Calculated properties

B2 PdMn by WC (remark: not the ground state; doubtful) -> mean Fermi velocity 5.016 10⁵ m/s
rhombohedral CoPtOSe (R3m, rhombohedral), under uniaxial strain of +3% in the [11-20] direction by DFT (PBE) -> mean Fermi velocity 3.095 10⁵ m/s, energy relative to the unstrained cell 4.069 meV/atom, uniaxial stress, positive in tension 3.095 GPa
1T-NiTe2 (P-3m1), -2% biaxial strain in the (0001) plane by PBE+D3(BJ) -> mean Fermi velocity 6.492 10⁵ m/s, energy relative to the unstrained cell 7.797 meV/atom, mean in-plane stress, positive in tension -2.878 GPa
trigonal BiSnBr (P3m1, trigonal) by r2SCAN+D3(BJ) -> mean Fermi velocity 3.530 10⁵ m/s
CsCl-type AlIr by revPBE -> mean Fermi velocity 4.324 10⁵ m/s, shear modulus (Hill average) 90.56 GPa, Young's modulus (Hill average) 239.8 GPa, elastic constant C11 300.1 GPa, elastic constant C12 190.8 GPa, elastic constant C44 127.0 GPa
hexagonal TiZrN2 (P-6m2, hexagonal), biaxial ε∥ = +1.5%, (0001) plane by DFT (LDA) (remark: doubtful) -> mean Fermi velocity 4.303 10⁵ m/s
Ag (Im-3m) by LDA (VWN) -> mean Fermi velocity 13.77 10⁵ m/s
L12 LuAl3 (Pm-3m), -1% biaxial strain in the (001) plane by DFT (r2SCAN) (remark: doubtful) -> mean Fermi velocity 7.983 10⁵ m/s